Simulation summary

Within DFT (r2SCAN), ZrP2 (space group Pnma, orthorhombic) is found to have a formation energy from the elements of -1.1 eV per atom.